Computed values

Formula & Space group & Theory & Main peak of electron energy loss by TDDFT [eV] \\
\hline
In$_2$AlP$_3$ & I$\bar{4}$m2, #119 & time-dependent r2SCAN & 14.9 \\
BaNiAl$_4$ & Pmma, #51 & time-dependent r2SCAN & 13.0 \\
antifluorite potassium sulfide & - & time-dependent r2SCAN & 10.6 \\
Sc$_5$Si$_2$Se$_2$ & Cmce, #64 & time-dependent r2SCAN & 17.5 \\